First-principles data

formula	symmetry	functional	remark	computed VBM–CBM gap [eV]
Y3N2	R-3m, rhombohedral	HSE	-	0.00
As2OSe2	P21, monoclinic	PBEsol+D3(BJ)	doubtful: this method may have relaxed the cell to another structure than the given one	0.00